r2SCAN+rVV10 run on an α-In2Se3-type monolayer of In2Se3, at -4% biaxial strain, in a form with sixfold metals and the middle anion centred (AbCaB), on the polar form's lattice (remark: not checked against measurements) finished: energy relative to the polar form = -62.20 meV per 5-atom cell